GGA-PBE gives the (010) face of ordered Mg0.75Zn0.25O in #12 (slab thickness = 6.0 Å) a conduction band minimum below the vacuum level of 3.37 eV.
HSE06@PBE predicts that a neutral sulfur-on-tellurium antisite defect in a sheet of WSTe (supercell of 36 atoms) (remark: doubtful) has a conduction band minimum below the vacuum level of 2.93 eV.